Pt substitutional at the Se site of freestanding single-layer InSe was studied in rev-vdW-DF2 (remark: a lower bound, as the guest's own compounds aren't counted; not checked against measurements), where its formation energy when neutral (In-rich, with Pt from fcc Pt) equals 1.21 eV and its formation energy when neutral (Se-rich, with Pt from fcc Pt) equals 2.10 eV.